| crystal | space group | system | functional | remark | result |
|---|---|---|---|---|---|
| W₂SeTe₃ | P3̄m1 | neutral H interstitial (Hᵢ), periodic cell with 48 atoms | r²SCAN+rVV10 | - | maximum change in position of a host atom 0.085 angstrom |
| NaAgIn₂Te₄ | I4̄ | neutral Na on the Ag site (Na_Ag), periodic cell with 32 atoms | r²SCAN+D4 | - | calculated width of the largest electronic gap close to E_F 1.224 eV; calculated gap between the highest occupied and lowest unoccupied levels 1.224 eV |
| Zr₃Ti₂S₁₀ | C2/m | nanosheet, 2L | HISS | - | calculated energy band gap 1.77 eV |
| MgCdZn3Te5 | Cm | - | HSE | - | calculated lowest direct band-gap energy E_dir 2.146 eV |
| NiCu2Zn3 | P4/mmm | (110) surface, 7.6 Å film | LDA | - | D(E) averaged from about 0.2 eV below to about 0.2 eV above E_F 0.432 states/eV per atom |
| La₃AuS₆ (110) surface | P1̄ | 10.7 Å thick layer | HSE | doubtful: the cells may differ in a second way, such as a distortion that only some of them made, so their differences needn't come from the stated change | ionization potential 5.91 eV |
| InAlS3 | P63/mmc | neutral In interstitial, 30-atom cell | r²SCAN | - | maximum change in position of a host atom 1.251 angstrom |
| Fr2Ni3S4 | Fmmm | (110) surface, 5.1 Å film | HISS | - | CBM depth below vacuum 2.78 eV |
| Pt₃Cu₂ (101̄1) surface | R3̄m | 9.4 Å thick layer | GGA-PBEsol | - | E_surf 2.19 J m-2 |
| K₂PdF₆ | P3̄m1 | neutral K vacancy (V_K), periodic cell with 27 atoms | HSE | - | calculated width of the largest electronic gap close to E_F 3.704 eV; calculated gap between the highest occupied and lowest unoccupied levels 0.000 eV; total spin magnetic moment of the cell 1 Bohr magnetons; max. atomic spin moment m_s 0.141 Bohr magnetons |
| Cu₂Co₂Al₇ | C2/m | - | GGA-PBEsol | - | E_f -0.30 eV per atom |
| Cs₂Sr₂PAs | P4mm | Si replacing As (Si_As), 25% Si doping | GGA-PBEsol | doubtful: differences from other cells or methods may come from unequal k-meshes, smearings or other settings | max. atomic spin moment m_s 0.442 Bohr magnetons |
| Mg₂HfIn | P4/mmm | neutral Mg vacancy (V_Mg), 32-atom supercell, elemental reference states | HSE | doubtful: it includes the strain energy of another functional's geometry | E_form 1.57 eV |
| YZnSn | P6₃/mmc | Cd replacing Sn (Cd_Sn), 1 in every 12 substituted | r²SCAN | - | lattice constant a 4.472 angstrom; c lattice constant 15.96 angstrom; average distance from the dopant site to its 3 nearest neighbors 2.612 angstrom; change in cell volume per atom -0.498 % |
| Fr₂NaAsBr₆ | Fm3̄m | - | PBE0 | - | calculated width of the largest electronic gap close to E_F 3.992 eV; calculated gap between the highest occupied and lowest unoccupied levels 3.992 eV |
| VIrCuGa | - | thin film exposing the (110) face, t ≈ 10 Å, outermost Cu atoms replaced with Au | GGA-PBEsol | - | D(E) averaged from about 0.2 eV below to about 0.2 eV above E_F 0.777 states/eV per atom |
| MnCoSi₂ | C2/m | - | GGA-PBEsol | - | bulk modulus K 252 GPa |
| Zr2Sn3S7Se3 | Cm | sheet, 2 layers | rVV10 | - | ionization potential 6.32 eV |
| Ti₃Pd₄ | R3̄ | - | r²SCAN | - | lattice constant a 11.82 angstrom; c lattice constant 5.395 angstrom |
| La₂Zn₃GaGe₄ | C222 | - | GGA-PBEsol | - | lattice constant a 6.387 angstrom; b 6.445 angstrom; c lattice constant 9.571 angstrom |
| Sc₂IrBiO₈ | Cmmm | neutral O vacancy (V_O) (next to 1 Bi, 1 Ir and 1 Sc), periodic cell with 24 atoms | r²SCANh | not the ground state; doubtful | calculated width of the largest electronic gap close to E_F 1.318 eV |
| MnSnSb₂O₈ (010) surface | Cmmm | 6.8 Å thick layer | HSE | not the ground state | ionization potential 6.86 eV |
| Ni₃P (001) surface | Cmcm | 9.9 Å thick layer | HISS | - | D(E) averaged from about 0.2 eV below to about 0.2 eV above E_F 0.350 states/eV per atom |
| IrRh₂Ni₂Al₅ | P4/mmm | - | LDA | - | calculated energy band gap 0.00 eV |